1. SrMg<sub>2</sub>Se<sub>3</sub> in Immm, at the lattice parameters of CaMg<sub>2</sub>Se<sub>3</sub>: PBEsol (remark: without LO-TO splitting) top optical phonon 264 cm⁻¹